crystal  case  method  remark  transition level above valence band of amorphous Si3N4 (+2/+1) [eV]  transition level below conduction band of amorphous Si3N4 (+2/+1) [eV]  transition level above valence band of amorphous SiO2 (+2/+1) [eV]  transition level below conduction band of amorphous SiO2 (+2/+1) [eV]
C interstitial defect near the interface between SiO$_{2}$ and the underlying Si$_{3}$N$_{4}$  1.3 Å into the amorphous SiO2 from interface 2, bonded to 1 N + 1 O + 1 Si at charge +2, bonded to 1 O + 2 Si at charge -2  HSE06  one site in one model; a metastable level; its depth differs with its charge; this method missed its lab check  0.51  3.94  2.84  4.63